With DD-PBE0 on HSE06 geometries, we obtain for an indium-on-gallium substitution complexed with a lithium-on-gallium substitution (In_{Ga}–Li_{Ga}) in wurtzite gallium(III) nitride (charge -1, spin 1/2, about Cs symmetry, nucleus: Ga with 4 N at 1.88 to 1.97 Å, 3.85 Å from the atom with the most spin, mean of 2 alike) (remark: the isotropic part lacks core polarization) a ⁶⁹Ga isotropic hyperfine coupling of -10.3 MHz and an axial hyperfine coupling constant b of ⁶⁹Ga (with A∥ = a + 2b) of 0.32 MHz.
Calculations on a sulfur-on-oxygen substitution complexed with a sulfur-on-oxygen substitution (S_{O}–S_{O}) in monoclinic gallia (charge +1, spin 1/2, on the O site with 3 Ga at a mean 1.91 Å and the O site with 3 Ga at a mean 1.91 Å, about Ci symmetry, nucleus: Ga with 3 O at 1.81 to 1.83 Å and 1 S at 2.22 Å, 2.22 Å from the atom with the most spin, mean of 2 alike) with PBEsol on HSE06 geometries (remark: this charge is never the stable one; the isotropic part lacks core polarization) yield a ⁶⁹Ga isotropic hyperfine coupling of -22.7 MHz and an axial hyperfine coupling constant b of ⁶⁹Ga (with A∥ = a + 2b) of -0.91 MHz.